DFT results

hydroxylated (101) face of α-cristobalite SiO2 with 4.9 OH nm⁻² present as single silanols, band of the antisymmetric C-H stretch of CH3 bonded to N (the lower in wavenumber of 2 such; 2 modes per cell) at the reacting site after the step O-H* + SiMe2(NMe2)2 → O-SiMe2(NMe2)* + HNMe2, lateral cell size 1.6 nm² by PBEsol (remark: not checked against measurements; the product may have lower forms; rough, from few k-points) → infrared intensity (per cell, summed over both in-plane directions) 35 km/mol
H-passivated Si(111) surface with one H bonded to each top-layer Si, band of the rock of CH3 bonded to N (mixed with the rock of CH3 bonded to C; the lower in wavenumber of 2 such; 6 modes per cell) at the reacting site after the step Si-H* + Hf(NEtMe)4 → Si-Hf(NEtMe)3* + HNEtMe, lateral cell size 1.2 nm² by rev-vdW-DF2 (remark: not checked against measurements; the product may have lower forms) → infrared intensity (per cell, field normal to the surface) 11 km/mol
GaN(10-10) surface with each top-layer Ga capped by one NH2 and each top-layer N by one H, band of the bend of NH bonded to three Ga (12 modes per cell), lateral cell size 1.0 nm² by PBEsol (remark: not checked against measurements; rough, from few k-points) → infrared intensity (per cell, summed over both in-plane directions) 1700 km/mol
clean Si0.25Ge0.75(001)-2×1, band of the Si-H stretch of SiH bonded to two Ge and Si (one mode per cell) at the reacting site after the step SiH2Cl2(g) → SiHCl2* + H* (at the two atoms of one dimer (bare Si and bare Si)), lateral cell size 2.5 nm² by rev-vdW-DF2 (remark: not checked against measurements; the product may have lower forms) → infrared intensity (per cell, field normal to the surface) 10 km/mol
a-Si3N4 surface model with NH2 and NH terminations (areal densities of 4.3 and 4.3 nm⁻², respectively), band of the symmetric N-H stretch of NH2 bonded to Si (3 modes per cell), lateral cell size 1.2 nm² by PBEsol (remark: not checked against measurements; one small patch, and a learned potential made the glass; rough, from few k-points) → infrared intensity (per cell, summed over both in-plane directions) 18 km/mol
fluorinated monoclinic HfO2(-111), with 18.3 F per nm², band of the Hf-F stretch of F bonded to two Hf (mixed with the antisymmetric Hf-F stretch of F bonded to three Hf; skeletal bend at Hf bonded to five F and three O; 6 modes per cell), lateral cell size 1.3 nm² by r2SCAN+rVV10 (remark: not checked against measurements; less sure, as it couples to atoms that were held) → infrared intensity (per cell, field normal to the surface) 54 km/mol
zincblende ZnS(110) surface with one H2S adsorbed per surface Zn atom and 1/3 of the molecules dissociated to SH + H, band of the S-H stretch of SH bonded to three Zn (2 modes per cell), lateral cell size 1.2 nm² by PBEsol (remark: not checked against measurements; rough, from few k-points) → infrared intensity (per cell, summed over both in-plane directions) 750 km/mol
adsorbate-free Cu(111), band of the bend of CH bonded to two C (mixed with the bend of CH bonded to two C and Cu; the 6th highest in wavenumber of 8 such; one mode per cell) at the reacting site after the step aniline → NHPh* + H* (aniline dissociates at a bond to H), lateral cell size 0.9 nm² by PBEsol (remark: not checked against measurements; the product may have lower forms) → infrared intensity (per cell, field normal to the surface) 0.9 km/mol
AlN(10-10) surface with each top-layer Al capped by one NH2 and each top-layer N by one H, band of the Al-N stretch of NH2 bonded to Al (mixed with the motion of the slab's own bonds; one mode per cell) at the reacting site after the step N-H* + Hf(NEtMe)4 → N-Hf(NEtMe)3* + HNEtMe, lateral cell size 0.9 nm² by r2SCAN+rVV10 (remark: not checked against measurements; noisy force constants; the product may have lower forms) → infrared intensity (per cell, field normal to the surface) 12 km/mol
hydroxylated α-Al2O3(0001) with a bridging OH density of 15.3 nm⁻², band of the O-H stretch of OH bonded to two Al (the higher in wavenumber of 2 such; 3 modes per cell) at the reacting site before the step O-H* + MoF6 → O-MoF5* + HF, lateral cell size 1.4 nm² by rev-vdW-DF2 (remark: not checked against measurements) → infrared intensity (per cell, field normal to the surface) 31 km/mol
adsorbate-free Ru(0001), band of the rock of CH3 bonded to three Ru (mixed with the antisymmetric C-H stretch of CH3 bonded to three Ru; the higher in wavenumber of 2 such; one mode per cell) at the reacting site before the step Me* + H* → CH4 (earlier: CH4 dissociates at a bond to H), lateral cell size 1.0 nm² by PBEsol (remark: not checked against measurements) → infrared intensity (per cell, field normal to the surface) 0.0 km/mol
otherwise H-covered Ge(001)-2×1, band of the umbrella of SiH3 bonded to Ge (2 modes per cell) at the reacting site after the step Si2H6(g) → SiH3* + SiH3* (at the two atoms of one dimer (bare Ge and bare Ge)), 2.6 nm² cell by r2SCAN+rVV10 (remark: not checked against measurements; this method's intensities are noisy on Si and Ge, and weak ones by twofold or more; the product may have lower forms) → infrared intensity (per cell, field normal to the surface) 210 km/mol